{"formula": "m-HfO₂", "case": "defect pair of titanium incorporated on the hafnium sublattice and a fluorine interstitial, charge -2, spin 1/2, about C1 symmetry, nucleus: Hf with 7 O at 2.04 to 2.25 Å, 3.47 Å from the atom with the most spin", "xc": "r²SCAN on HSE06 geometries", "remark": "hardly checked against measurements for such a metal; the isotropic part lacks core polarization", "Hf-177 isotropic HFCC [MHz]": 5.02, "dipolar ¹⁷⁷Hf hyperfine coupling constant T (A∥ = a_iso + 2T) [MHz]": -0.15}